Computed values

layered hexagonal (held flat) AlN with Mg on 2.08% of the cation sites and O on 2.08% of the anion sites, stress-free, one quasi-random Al47MgN47O cell
functional: r²SCAN+rVV10
mean net Bader charge of Al: 2.53 e
mean net Bader charge of Mg: 1.71 e
mean net Bader charge of N: -2.53 e
mean net Bader charge of O: -1.79 e

Al-doped tetragonal (P42/nmc) ZrO2 with Al on 6.25% of cation sites and compensating vacancies on 1.56% of O sites, lattice-matched to the polar phase's (111) plane under -3% biaxial strain, own minimum-energy orientation, cation disorder from a single Zr30Al2O63 SQS
functional: r²SCAN+rVV10
mean net Bader charge of Al: 2.59 e
mean net Bader charge of Zr: 2.69 e
mean net Bader charge of O: -1.36 e